compound  symmetry  system  functional  cell volume per atom [Å³/atom]
Sn2TeSe5S  Cm  -  r²SCAN+D3(BJ)  26.5
Cu3TaSeS2Te  Cm  -  AM05  22.1
AuSnSb2  Cmmm  -  PBEsol  25.2
BaYCuSe3  Cmcm  -3% biaxial strain in the (001) plane  r2SCAN  24.8
AgCuZnSiTe4  I-4  -  HISS  28.2
Pd2Al  C2/m  -  HSE06  14.7
CrRh  P4/mmm  -  OFR2  12.4
Co2AlSi2  P-3m1  +1% isotropic strain within the (0001) plane  PBEsol  12.2
VRhSb  F-43m  under 7.5 GPa pressure  HSE06  17.6
CoCu2In  P4/mmm  -  PBEsol  13.0
AuTlSe2  C2  -  WC  27.1
NiAs-type scandium monotelluride  P6_3/mmc  +3% strain applied along the [11-20] axis  PBEsol  24.8